Simulation summary

Calculations on the titanium molybdenum germanide TiMo$_{3}$Ge$_{8}$ in #6 with rVV10 yield a DOS within ~0.4 eV of E$_{F}$ of 0.421 states/eV per atom.